LiGeON [Pca21], (010) surface by band alignment in G0W0 (on r²SCAN's bands) -> E_vac − E_VBM at the G0W0 level 7.54 eV, electron affinity χ at the G_0W_0 level 1.65 eV, G0W0 driving force for photocatalytic hydrogen evolution at pH 7 2.38 eV, G0W0 driving force for oxygen evolution at pH 7 2.28 eV, lesser of the water reduction and oxidation margins at pH 7 from G_0W_0 band edges of the most stable face 2.28 eV
V3B2 [P4/mbm], interstitial S atom (S_{i}) by r2SCAN (remark: with one B atom pushed out of its site) -> relaxation volume of one S interstitial 15.4 Å3
Zr7Co3(10-11) slab [P63mc], non-spin-polarized by r2SCAN -> surface formation energy 1.92 J m⁻²
SrTiGeO5 [P21/c] by HSE06 (on a learned potential's structures, which DFT didn't relax again where its forces were small, with any size correction from that potential's own relaxations, and in HSE06's lattice) -> lowest barrier to long-range interstitial Cu migration with the HSE06 hybrid functional 1.336 eV
TlIn2GaTe4 [I222] by r²SCAN+rVV10 -> magnetic moment per atom 0.00 μB/atom
K2(N3)Br [P4/mbm] by HSE06 -> ΔHf -0.65 eV/atom
YAgO2 [P63/mmc] by the study of doping limits (r²SCAN, against HSE06's band edges) -> n-type doping limit below the CBM 1.43 eV, p-type doping limit above the VBM 0.27 eV, doping limit (lesser of n-type and p-type) 0.27 eV
Mn2Al5(0001) slab [P63/mmc] by r2SCAN (remark: on the first side of (0001), N next to Al, H to Mn) -> final-state energy for NH3 dissociation onto adjacent sites (r2SCAN) -1.35 eV
Pb5S2Br6 [C2/m] by r²SCAN+rVV10 -> bulk modulus B0 23 GPa
Cu2GaBSe4 [I-4] by r2SCAN -> volume per atom 19.3 A^3/atom
EuGd2BeO5 [P21/c] by r2SCAN -> mass density 8.51 g/cm^3, energy above the lowest-energy combination of other phases -19 meV per atom, crystal binding energy relative to isolated atoms 6.56 eV/atom
La8InGa7O24 [P-1] by HSE06 -> volume per atom 12.1 A^3/atom
Ba3Sr4O7 [R-3m] by r2SCAN -> average surface energy of the equilibrium crystal shape 0.485 J m⁻², Wulff area ratio A_{hkl}/A_total for the dominant form 100 %, equilibrium morphology flatness 1, Wulff shape elongation 1.01, equilibrium crystal shape (ECS) sphericity Ψ 0.81, formation energy at a particle size of 5 nm -2.775 eV/atom
Ti3GaO [Cmcm] by r2SCAN -> magnetic moment per atom 0.00 μB/atom
L12 hafnium trialuminide(1 1 1) slab by r2SCAN -> surface formation energy 1.08 J m⁻²
CaMgPt2P2(1 2 0) slab [Pmc21] by r2SCAN -> surface formation energy 1.12 J m⁻²